Relaxed structures from a DFT study of these cases:
- interstitial N in YSi (Cmcm)
- interstitial N next to a vacancy of Y in YSi (Cmcm)
- off-center N on Si's site in YSi (Cmcm)

They can include metastable forms and reference structures, such as a clean host or a free molecule. Learned potentials proposed many of the starting structures, and made any amorphous part.

A periodic cell (NSi96Y96), relaxed in r2SCAN:
193
Lattice="17.1315 0 0 -8.5658 10.5646 -11.5273 -8.5658 10.5646 11.5273" pbc="T T T"
Si -6.416 11.36 -10.562
Si -2.141 11.363 -10.566
Si 2.133 11.36 -10.562
Y -8.607 12.04 -8.68
Y 4.324 12.04 -8.68
Si 6.424 9.723 -8.607
Si -6.433 9.763 -8.647
Si -2.141 9.765 -8.644
Si 2.15 9.763 -8.647
Y -4.282 12.044 -8.642
Y -0.001 12.044 -8.642
Y -4.286 9.075 -6.723
Y 0.003 9.075 -6.723
Y 4.289 9.068 -6.715
Y 8.56 9.068 -6.715
Si 6.424 11.337 -6.726
Si -6.439 11.36 -6.736
Si -2.141 11.352 -6.724
Si 2.156 11.36 -6.736
Y -10.707 14.356 -6.721
Y -6.432 14.357 -6.731
Y -2.141 14.353 -6.726
Y 2.149 14.357 -6.731
Si -0.017 4.465 -4.764
Si 4.282 4.481 -4.801
Si 8.566 4.481 -4.801
Si 12.866 4.465 -4.764
Y -2.141 6.739 -4.779
Y 2.14 6.762 -4.802
Y 6.424 6.757 -4.787
Y 10.708 6.762 -4.802
Si -6.428 9.767 -4.806
Si -2.141 9.758 -4.806
Si 2.145 9.767 -4.806
Si 6.424 9.757 -4.782
Y -8.569 12.047 -4.806
Y -4.288 12.045 -4.81
Y 0.005 12.045 -4.81
Y 4.286 12.047 -4.806
Si -8.569 15.05 -4.805
Si -4.287 15.041 -4.806
Si 0.004 15.041 -4.806
Si 4.286 15.05 -4.805
Y 2.152 3.797 -2.876
Y 6.424 3.796 -2.881
Y 10.697 3.797 -2.876
Si -4.29 6.096 -2.883
Si 0.007 6.096 -2.883
Si 4.284 6.077 -2.881
Si 8.564 6.077 -2.881
Y -4.284 9.088 -2.886
Y 0.001 9.088 -2.886
Y 4.281 9.084 -2.875
Y 8.568 9.084 -2.875
Si -6.426 11.366 -2.885
Si -2.141 11.362 -2.889
Si 2.144 11.366 -2.885
Si 6.424 11.364 -2.881
Y -10.707 14.365 -2.884
Y -6.428 14.363 -2.882
Y -2.141 14.359 -2.883
Y 2.145 14.363 -2.882
Si -12.848 16.643 -2.882
Si -8.566 16.643 -2.882
Si -4.284 16.637 -2.887
Si 0.001 16.637 -2.887
Y -2.141 3.665 -2.663
Y 0.031 1.526 -0.974
Y 4.288 1.485 -0.962
Y 8.561 1.485 -0.962
Y 12.818 1.526 -0.974
Si 4.29 4.489 -0.959
Si 8.559 4.489 -0.959
Si 0.08 4.599 -0.951
Si 12.768 4.599 -0.951
Y -2.141 6.777 -0.958
Y 2.158 6.792 -0.96
Y 6.424 6.772 -0.966
Y 10.69 6.792 -0.96
Si -6.424 9.783 -0.962
Si -2.141 9.774 -0.963
Si 2.141 9.783 -0.962
Si 6.424 9.785 -0.961
Y -8.567 12.055 -0.96
Y -4.283 12.054 -0.964
Y 0 12.054 -0.964
Y 4.284 12.055 -0.96
Si -8.567 15.052 -0.959
Si -4.286 15.05 -0.959
Si 0.004 15.05 -0.959
Si 4.284 15.052 -0.959
Y -10.707 17.33 -0.959
Y -6.423 17.332 -0.96
Y -2.141 17.306 -0.961
Y 2.14 17.332 -0.96
N 14.99 2.146 -0.679
Si 14.99 0.906 0.791
Y -2.141 3.818 0.877
Y -4.258 19.684 0.947
Y -0.025 19.684 0.947
Y 2.158 3.806 0.963
Y 6.424 3.801 0.963
Y 10.691 3.806 0.963
Si -4.303 6.123 0.975
Si 0.02 6.123 0.975
Si 4.287 6.082 0.962
Si 8.561 6.082 0.962
Y -4.284 9.099 0.961
Y 0.001 9.099 0.961
Y 4.283 9.086 0.953
Y 8.566 9.086 0.953
Si -6.426 11.371 0.96
Si -2.141 11.369 0.96
Si 2.143 11.371 0.96
Si 6.424 11.36 0.961
Y -10.707 14.365 0.965
Y -6.427 14.368 0.964
Y -2.141 14.365 0.964
Y 2.144 14.368 0.964
Si -12.848 16.646 0.965
Si -8.566 16.646 0.965
Si -4.285 16.652 0.964
Si 0.002 16.652 0.964
Y -12.849 19.645 0.961
Y -8.566 19.645 0.961
Si 0.004 4.488 2.868
Si 4.284 4.483 2.883
Si 8.564 4.483 2.883
Si 12.844 4.488 2.868
Y -2.141 6.757 2.874
Y 2.148 6.771 2.888
Y 6.424 6.764 2.887
Y 10.7 6.771 2.888
Si -6.423 9.773 2.877
Si -2.141 9.77 2.879
Si 2.14 9.773 2.877
Si 6.424 9.75 2.869
Y -8.568 12.049 2.883
Y 4.285 12.049 2.883
Y -4.284 12.053 2.883
Y 0.002 12.053 2.883
Si -8.57 15.051 2.887
Si -4.287 15.051 2.886
Si 0.004 15.051 2.886
Si 4.287 15.051 2.887
Y -10.707 17.332 2.887
Y -6.424 17.331 2.887
Y -2.141 17.327 2.882
Y 2.141 17.331 2.887
Si -4.281 6.076 4.8
Si -0.002 6.076 4.8
Si 4.283 6.07 4.804
Si 8.566 6.07 4.804
Y -4.281 9.078 4.795
Y -0.002 9.078 4.795
Y 4.277 9.069 4.782
Y 8.572 9.069 4.782
Si -6.429 11.361 4.804
Si -2.141 11.359 4.799
Si 2.146 11.361 4.804
Si 6.424 11.353 4.798
Y -10.707 14.353 4.805
Y -6.435 14.36 4.812
Y -2.141 14.361 4.804
Y 2.152 14.36 4.812
Si -12.843 16.633 4.82
Si -8.572 16.633 4.82
Si -4.284 16.638 4.808
Si 0.001 16.638 4.808
Y 6.424 6.745 6.709
Y -2.141 6.767 6.724
Y 2.139 6.762 6.721
Y 10.71 6.762 6.721
Si 6.424 9.732 6.68
Si -6.42 9.76 6.712
Si -2.141 9.765 6.719
Si 2.138 9.76 6.712
Y -8.577 12.039 6.737
Y -4.277 12.045 6.717
Y -0.005 12.045 6.717
Y 4.295 12.039 6.737
Y -4.28 9.077 8.642
Y -0.003 9.077 8.642
Y 4.273 9.075 8.635
Y 8.575 9.075 8.635
Si 6.424 11.225 8.58
Si -6.407 11.349 8.626
Si 2.124 11.349 8.626
Si -2.141 11.36 8.642
Si 6.424 9.661 10.522
Si -6.42 9.768 10.562
Si -2.141 9.768 10.566
Si 2.137 9.768 10.562

A periodic cell (NSi96Y95), relaxed in r2SCAN:
192
Lattice="17.1315 0 0 -8.5658 10.5646 -11.5273 -8.5658 10.5646 11.5273" pbc="T T T"
Si -6.476 11.38 -10.605
Si -2.141 11.37 -10.578
Si 2.194 11.38 -10.605
Si 6.424 11.36 -10.579
Si -6.429 9.785 -8.655
Si -2.141 9.774 -8.659
Si 2.147 9.785 -8.655
Y -4.298 12.051 -8.666
Y 0.015 12.051 -8.666
Si 6.424 9.75 -8.634
Y -8.575 12.058 -8.65
Y 4.292 12.058 -8.65
Y -4.285 9.086 -6.731
Y 0.002 9.086 -6.731
Y 4.283 9.088 -6.724
Y 8.565 9.088 -6.724
Si -6.429 11.371 -6.728
Si -2.141 11.36 -6.739
Si 2.146 11.371 -6.728
Si 6.424 11.364 -6.724
Y -10.707 14.373 -6.729
Y -6.43 14.365 -6.731
Y -2.141 14.35 -6.741
Y 2.147 14.365 -6.731
Si 4.281 4.49 -4.806
Si 8.568 4.49 -4.806
Si -0.027 4.561 -4.791
Si 12.876 4.561 -4.791
Y -2.141 6.725 -4.778
Y 2.154 6.783 -4.802
Y 6.424 6.772 -4.804
Y 10.695 6.783 -4.802
Si -6.426 9.774 -4.806
Si -2.141 9.755 -4.811
Si 2.143 9.774 -4.806
Si 6.424 9.781 -4.804
Y -4.282 12.038 -4.808
Y -0.001 12.038 -4.808
Y -8.568 12.055 -4.802
Y 4.285 12.055 -4.802
Si -4.288 15.024 -4.811
Si 0.005 15.024 -4.811
Si -8.567 15.058 -4.806
Si 4.284 15.058 -4.806
Y 2.167 3.822 -2.882
Y 6.424 3.803 -2.882
Y 10.682 3.822 -2.882
Si -4.302 6.088 -2.882
Si 0.019 6.088 -2.882
Si 4.294 6.086 -2.882
Si 8.555 6.086 -2.882
Y -4.283 9.073 -2.882
Y 0 9.073 -2.882
Y 4.288 9.088 -2.882
Y 8.56 9.088 -2.882
Si -2.141 11.344 -2.882
Si -6.425 11.361 -2.882
Si 2.143 11.361 -2.882
Si 6.424 11.368 -2.882
Y -2.141 14.332 -2.882
Y -10.707 14.369 -2.882
Y -6.431 14.354 -2.882
Y 2.148 14.354 -2.882
Si -12.849 16.647 -2.882
Si -8.565 16.647 -2.882
Si -4.286 16.59 -2.882
Si 0.003 16.59 -2.882
Y -0.244 1.559 -1.142
Y 13.092 1.559 -1.142
Y 4.273 1.492 -0.97
Y 8.575 1.492 -0.97
Si 4.281 4.49 -0.958
Si 8.568 4.49 -0.958
Si -0.027 4.561 -0.973
Si 12.876 4.561 -0.973
Y -2.141 6.725 -0.986
Y 2.154 6.783 -0.962
Y 6.424 6.772 -0.96
Y 10.695 6.783 -0.962
Si -6.426 9.774 -0.958
Si -2.141 9.755 -0.952
Si 2.143 9.774 -0.958
Si 6.424 9.781 -0.96
Y -4.282 12.038 -0.956
Y -0.001 12.038 -0.956
Y -8.568 12.055 -0.962
Y 4.285 12.055 -0.962
Si -4.288 15.024 -0.953
Si 0.005 15.024 -0.953
Si -8.567 15.058 -0.958
Si 4.284 15.058 -0.958
Y -10.707 17.339 -0.961
Y -6.422 17.326 -0.962
Y -2.141 17.273 -0.959
Y 2.139 17.326 -0.962
Si -2.141 20.174 -0.881
Y 2.115 3.801 0.931
Y 10.733 3.801 0.931
Y -12.864 19.659 0.949
Y -8.551 19.659 0.949
Y -2.141 3.829 0.988
Y 6.424 3.803 0.958
Si -4.294 6.093 0.958
Si 0.011 6.093 0.958
Si 4.281 6.08 0.962
Si 8.568 6.08 0.962
Y -4.285 9.086 0.968
Y 0.002 9.086 0.968
Y 4.283 9.088 0.961
Y 8.565 9.088 0.961
Si -6.429 11.371 0.965
Si -2.141 11.36 0.975
Si 2.146 11.371 0.965
Si 6.424 11.364 0.96
Y -10.707 14.373 0.965
Y -6.43 14.365 0.967
Y -2.141 14.35 0.978
Y 2.147 14.365 0.967
Si -4.285 16.632 0.965
Si 0.002 16.632 0.965
Si -12.849 16.663 0.958
Si -8.565 16.663 0.958
Y -4.297 19.638 0.98
Y 0.014 19.638 0.98
Si 0 4.496 2.874
Si 4.272 4.483 2.871
Si 8.577 4.483 2.871
Si 12.848 4.496 2.874
Y -2.141 6.783 2.891
Y 2.145 6.773 2.884
Y 6.424 6.763 2.88
Y 10.703 6.773 2.884
Si 6.424 9.75 2.871
Si -6.429 9.785 2.891
Si -2.141 9.774 2.895
Si 2.147 9.785 2.891
Y -8.575 12.058 2.886
Y -4.298 12.051 2.902
Y 0.015 12.051 2.902
Y 4.292 12.058 2.886
Si -4.294 15.048 2.893
Si 0.011 15.048 2.893
Si -8.566 15.061 2.89
Si 4.283 15.061 2.89
Y -10.707 17.347 2.873
Y -6.42 17.338 2.88
Y -2.141 17.327 2.884
Y 2.137 17.338 2.88
Si -4.284 6.098 4.806
Si 0.001 6.098 4.806
Si 4.281 6.068 4.799
Si 8.567 6.068 4.799
Y -4.298 9.095 4.814
Y 0.015 9.095 4.814
Y 4.269 9.074 4.784
Y 8.579 9.074 4.784
Si -6.476 11.38 4.841
Si -2.141 11.37 4.815
Si 2.194 11.38 4.841
Si 6.424 11.36 4.815
Y -10.707 14.394 4.776
Y -6.45 14.365 4.832
Y -2.141 14.367 4.806
Y 2.167 14.365 4.832
Si -4.285 16.644 4.801
Si 0.002 16.644 4.801
Si -12.859 16.658 4.806
Si -8.555 16.658 4.806
Si 6.424 9.61 6.645
Y 6.424 6.709 6.722
Y -2.141 6.775 6.725
Y 2.144 6.761 6.726
Y 10.705 6.761 6.726
Si -6.454 9.791 6.728
Si -2.141 9.774 6.732
Si 2.171 9.791 6.728
Y -4.292 12.057 6.733
Y 0.01 12.057 6.733
Y -8.809 12.124 6.905
Y 4.527 12.124 6.905
Y 4.234 8.986 8.645
Y 8.614 8.986 8.645
Y -4.307 9.096 8.645
Y 0.024 9.096 8.645
Si 6.424 10.811 8.645
Si -6.507 11.395 8.645
Si -2.141 11.366 8.645
Si 2.224 11.395 8.645
N 6.424 12.527 8.645
Si -6.454 9.791 10.563
Si -2.141 9.774 10.559
Si 2.171 9.791 10.563

A periodic cell (NSi96Y95), relaxed in r2SCAN:
192
Lattice="17.1315 0 0 -8.5658 10.5646 -11.5273 -8.5658 10.5646 11.5273" pbc="T T T"
Si -6.44 11.369 -10.579
Si -2.144 11.366 -10.567
Si 2.166 11.376 -10.61
Si 6.413 11.373 -10.619
Si -6.428 9.777 -8.651
Si 2.149 9.78 -8.663
Si 6.419 9.763 -8.657
Y -8.584 12.056 -8.666
Y -4.289 12.052 -8.652
Y 0.019 12.054 -8.665
Y 4.287 12.061 -8.655
Si -2.141 9.775 -8.649
Y -4.284 9.084 -6.725
Y 0.003 9.079 -6.73
Y 4.284 9.084 -6.73
Y 8.563 9.086 -6.732
Si -6.433 11.368 -6.732
Si -2.135 11.364 -6.733
Si 2.148 11.364 -6.733
Si 6.42 11.363 -6.734
Y -10.711 14.368 -6.734
Y -6.436 14.363 -6.736
Y -2.134 14.359 -6.737
Y 2.151 14.364 -6.735
Si -0.029 4.523 -4.777
Si 4.284 4.49 -4.808
Si 8.54 4.501 -4.826
Y -2.154 6.704 -4.778
Y 10.714 6.741 -4.8
Y 2.151 6.777 -4.801
Y 6.42 6.775 -4.808
Si -6.432 9.772 -4.809
Si -2.137 9.762 -4.811
Si 2.144 9.771 -4.806
Si 6.424 9.776 -4.807
Y -4.283 12.049 -4.81
Y 0.005 12.044 -4.807
Y -8.571 12.051 -4.807
Y 4.284 12.053 -4.808
Si -8.57 15.047 -4.808
Si -4.285 15.04 -4.809
Si 0.006 15.039 -4.808
Si 4.284 15.054 -4.804
Si 12.963 4.394 -4.432
N 12.847 3.279 -2.882
Y 2.174 3.815 -2.882
Y 6.418 3.799 -2.882
Y 10.589 3.763 -2.882
Si 0.024 6.079 -2.882
Si 4.294 6.086 -2.882
Si 8.548 6.086 -2.882
Si -4.306 6.273 -2.882
Y -4.284 9.127 -2.882
Y -0.002 9.068 -2.882
Y 4.288 9.089 -2.882
Y 8.563 9.083 -2.882
Si -6.432 11.367 -2.882
Si -2.135 11.358 -2.882
Si 2.144 11.362 -2.882
Si 6.424 11.367 -2.882
Y -10.709 14.36 -2.882
Y -6.428 14.358 -2.882
Y -2.14 14.352 -2.882
Y 2.145 14.357 -2.882
Si -12.848 16.626 -2.882
Si -8.566 16.633 -2.882
Si -4.283 16.627 -2.882
Si 0 16.622 -2.882
Si 12.963 4.394 -1.331
Y 12.893 1.568 -1.172
Y -0.016 1.504 -0.987
Y 4.282 1.488 -0.963
Y 8.551 1.481 -0.96
Si -0.029 4.523 -0.987
Si 4.284 4.49 -0.956
Y -2.154 6.704 -0.986
Y 10.714 6.741 -0.964
Y 2.151 6.777 -0.963
Y 6.42 6.775 -0.956
Si -6.432 9.772 -0.955
Si -2.137 9.762 -0.953
Si 2.144 9.771 -0.958
Si 6.424 9.776 -0.957
Y -4.283 12.049 -0.953
Y 0.005 12.044 -0.956
Y -8.571 12.051 -0.957
Y 4.284 12.053 -0.955
Si -8.57 15.047 -0.956
Si -4.285 15.04 -0.954
Si 0.006 15.039 -0.956
Si 4.284 15.054 -0.96
Y -10.706 17.329 -0.965
Y -6.426 17.316 -0.958
Y -2.139 17.303 -0.952
Y 2.139 17.328 -0.967
Si 8.54 4.501 -0.938
Y -2.199 3.816 0.906
Y 2.132 3.805 0.947
Y 10.784 3.817 0.878
Si 0.004 6.081 0.95
Si -12.849 16.662 0.937
Y -12.853 19.657 0.944
Y -4.282 19.66 0.941
Y 6.418 3.804 0.971
Si -4.28 6.111 0.988
Si 4.281 6.082 0.967
Si 8.573 6.089 0.969
Y -4.284 9.084 0.961
Y 0.003 9.079 0.966
Y 4.284 9.084 0.967
Y 8.563 9.086 0.968
Si -6.433 11.368 0.968
Si -2.135 11.364 0.97
Si 2.148 11.364 0.969
Si 6.42 11.363 0.97
Y -10.711 14.368 0.97
Y -6.436 14.363 0.972
Y -2.134 14.359 0.973
Y 2.151 14.364 0.971
Si -8.572 16.644 0.967
Si -4.286 16.643 0.963
Si 0.008 16.635 0.966
Y -8.566 19.647 0.961
Y 0.002 19.645 0.959
Si -0.019 4.485 2.857
Si 4.277 4.489 2.88
Si 8.591 4.482 2.861
Si 12.853 4.514 2.868
Y -2.149 6.782 2.887
Y 2.14 6.771 2.886
Y 6.426 6.769 2.892
Y 10.718 6.777 2.89
Si -6.428 9.777 2.888
Si -2.141 9.775 2.886
Si 2.149 9.78 2.899
Si 6.419 9.763 2.893
Y -8.584 12.056 2.902
Y -4.289 12.052 2.888
Y 0.019 12.054 2.901
Y 4.287 12.061 2.892
Si -8.585 15.049 2.906
Si 0.026 15.047 2.903
Si -4.289 15.054 2.883
Si 4.288 15.079 2.896
Y -10.715 17.347 2.877
Y -6.426 17.335 2.878
Y -2.14 17.334 2.872
Y 2.152 17.341 2.874
Si -4.283 6.097 4.826
Si -0.006 6.079 4.797
Si 4.28 6.078 4.801
Si 8.574 6.07 4.797
Y -4.288 9.092 4.82
Y 0 9.082 4.802
Y 4.283 9.096 4.823
Y 8.567 9.08 4.805
Si -6.44 11.369 4.815
Si -2.144 11.366 4.803
Si 2.166 11.376 4.847
Y -6.433 14.369 4.817
Y -2.148 14.368 4.793
Si -8.562 16.645 4.814
Si -4.285 16.647 4.796
Si -12.846 16.676 4.776
Si 0.007 16.653 4.795
Si 6.413 11.373 4.855
Y -10.764 14.381 4.857
Y 2.219 14.381 4.885
Y 6.427 6.739 6.715
Y -2.14 6.764 6.729
Y 2.139 6.751 6.721
Y 10.705 6.763 6.731
Si 2.134 9.74 6.719
Si 6.434 9.721 6.718
Si -6.429 9.778 6.729
Si -2.145 9.77 6.726
Y -0.015 12.045 6.724
Y -4.284 12.052 6.726
Y -8.582 12.068 6.75
Y 4.327 12.133 6.935
Y 8.585 9.042 8.645
Y -4.287 9.08 8.645
Y -0.012 9.06 8.645
Y 4.279 9.053 8.645
Si 6.494 11.178 8.645
Si 2.075 11.253 8.645
Si -6.435 11.375 8.645
Si -2.149 11.361 8.645
Si 2.134 9.74 10.572
Si 6.434 9.721 10.573
Si -6.429 9.778 10.562
Si -2.145 9.77 10.565

A periodic cell (NSi95Y96), relaxed in r2SCAN:
192
Lattice="17.1315 0 0 -8.5658 10.5646 -11.5273 -8.5658 10.5646 11.5273" pbc="T T T"
Si -6.476 11.363 -10.6
Si -2.14 11.362 -10.584
Si 2.194 11.369 -10.599
Si 6.417 11.308 -10.528
Si -6.436 9.77 -8.656
Si -2.144 9.77 -8.663
Y -4.299 12.044 -8.67
Y 0.015 12.045 -8.668
Si 6.424 9.75 -8.588
Si 2.149 9.774 -8.649
Y -8.573 12.047 -8.638
Y 4.288 12.049 -8.638
Y -4.283 9.085 -6.736
Y -0.001 9.089 -6.734
Y 4.276 9.078 -6.707
Y 8.573 9.073 -6.708
Si -6.427 11.359 -6.729
Si -2.143 11.365 -6.744
Si 2.143 11.365 -6.726
Si 6.424 11.356 -6.708
Y -10.707 14.364 -6.723
Y -6.426 14.357 -6.727
Y -2.141 14.353 -6.741
Y 2.142 14.362 -6.725
Si 0.002 4.54 -4.817
Si 4.277 4.479 -4.798
Si 8.581 4.474 -4.797
Si 12.867 4.496 -4.807
Y -2.143 6.795 -4.819
Y 2.145 6.779 -4.806
Y 6.428 6.76 -4.798
Y 10.713 6.765 -4.803
Si -6.42 9.767 -4.804
Si -2.142 9.779 -4.814
Si 2.137 9.775 -4.803
Si 6.426 9.774 -4.795
Y -8.563 12.049 -4.797
Y -4.282 12.045 -4.81
Y -0.003 12.05 -4.81
Y 4.281 12.052 -4.797
Si -4.284 15.033 -4.81
Si -0.001 15.043 -4.809
Si -8.564 15.052 -4.803
Si 4.278 15.055 -4.802
Y 2.14 3.814 -2.882
Y 6.427 3.791 -2.882
Y 10.741 3.791 -2.882
Y -2.121 3.882 -2.882
Si -4.288 6.116 -2.882
Si 0.008 6.12 -2.882
Si 4.285 6.08 -2.882
Si 8.574 6.072 -2.882
Y -4.277 9.089 -2.882
Y -0.005 9.096 -2.882
Y 4.281 9.082 -2.882
Y 8.569 9.078 -2.882
Si -6.421 11.359 -2.882
Si -2.143 11.366 -2.882
Si 2.137 11.368 -2.882
Si 6.426 11.357 -2.882
Y -10.708 14.366 -2.882
Y -6.425 14.356 -2.882
Y -2.141 14.352 -2.882
Y 2.138 14.364 -2.882
Si -8.561 16.646 -2.882
Si -4.281 16.621 -2.882
Si -0.008 16.643 -2.882
Si -12.857 16.653 -2.882
Y -0.243 1.497 -1.132
Y 13.038 1.465 -1.051
Y 4.268 1.481 -0.969
Y 8.592 1.476 -0.973
Si 4.277 4.479 -0.965
Si 8.581 4.474 -0.967
Si 12.867 4.496 -0.956
Y 2.145 6.779 -0.957
Y 6.428 6.76 -0.965
Y 10.713 6.765 -0.96
Si -6.42 9.767 -0.96
Si 2.137 9.775 -0.961
Si 6.426 9.774 -0.969
Y -8.563 12.049 -0.967
Y -4.282 12.045 -0.954
Y -0.003 12.05 -0.954
Y 4.281 12.052 -0.967
Si -4.284 15.033 -0.953
Si -0.001 15.043 -0.955
Si -8.564 15.052 -0.961
Si 4.278 15.055 -0.962
Y -10.708 17.334 -0.962
Y -6.414 17.325 -0.958
Y 2.123 17.336 -0.962
Si 0.002 4.54 -0.947
Y -2.143 6.795 -0.945
Si -2.142 9.779 -0.95
Y -2.145 17.295 -0.943
Si -2.184 20.238 -0.872
Y 2.124 3.79 0.943
Y 6.428 3.79 0.946
Y 10.734 3.786 0.946
Y 4.276 9.078 0.943
Y 8.573 9.073 0.944
Si 6.424 11.356 0.944
Y -8.551 19.65 0.949
Y -12.868 19.651 0.944
Y -2.143 3.812 1.004
Si -4.277 6.08 0.968
Si -0.003 6.095 0.972
Si 4.28 6.069 0.953
Si 8.574 6.067 0.952
Y -4.283 9.085 0.973
Y -0.001 9.089 0.97
Si -6.427 11.359 0.966
Si -2.143 11.365 0.98
Si 2.143 11.365 0.962
Y -10.707 14.364 0.959
Y -6.426 14.357 0.964
Y -2.141 14.353 0.977
Y 2.142 14.362 0.962
Si -4.285 16.624 0.976
Si 0 16.631 0.976
Si -12.856 16.652 0.953
Si -8.563 16.651 0.955
Y -4.278 19.623 0.992
Y -0.025 19.636 0.967
Y 6.425 6.748 2.849
Si 6.424 9.75 2.824
Si 0.001 4.487 2.884
Si 4.276 4.473 2.867
Si 8.575 4.476 2.868
Si 12.849 4.492 2.891
Y -2.143 6.774 2.898
Y 2.141 6.762 2.876
Y 10.706 6.764 2.878
Si -6.436 9.77 2.892
Si -2.144 9.77 2.9
Si 2.149 9.774 2.886
Y -8.573 12.047 2.874
Y -4.299 12.044 2.907
Y 0.015 12.045 2.905
Y 4.288 12.049 2.875
Si -4.29 15.038 2.897
Si 0.009 15.04 2.895
Si -8.565 15.051 2.88
Si 4.283 15.057 2.873
Y -10.708 17.339 2.866
Y -6.424 17.326 2.888
Y -2.141 17.312 2.915
Y 2.141 17.329 2.886
Si -4.29 6.087 4.811
Si 0.003 6.086 4.809
Si 4.281 6.06 4.788
Si 8.566 6.067 4.788
Y -4.302 9.087 4.819
Y 0.015 9.085 4.815
Y 4.288 9.058 4.772
Y 8.541 9.072 4.797
Si 6.417 11.308 4.765
Si -6.476 11.363 4.837
Si -2.14 11.362 4.82
Si 2.194 11.369 4.835
Y -10.708 14.376 4.759
Y -6.442 14.355 4.821
Y -2.138 14.355 4.817
Y 2.168 14.35 4.818
Si -12.843 16.644 4.796
Si -4.286 16.634 4.811
Si 0.008 16.631 4.812
Si -8.569 16.66 4.792
Si 6.381 9.673 6.636
Y 6.421 6.731 6.707
Y -2.142 6.769 6.726
Y 2.152 6.761 6.722
Y 10.689 6.772 6.726
Si -6.475 9.77 6.736
Si -2.141 9.765 6.734
Si 2.179 9.765 6.725
Y -4.297 12.045 6.733
Y 0.026 12.04 6.737
Y 4.472 12.03 6.814
Y -8.809 12.062 6.896
Y 4.312 9.026 8.645
Y -4.311 9.09 8.645
Y 0.024 9.085 8.645
Y 8.473 9.077 8.645
Si -6.491 11.368 8.645
Si -2.136 11.36 8.645
Si 2.25 11.357 8.645
N 6.887 12.342 8.645
Si -6.475 9.77 10.555
Si -2.141 9.765 10.557
Si 2.179 9.765 10.566
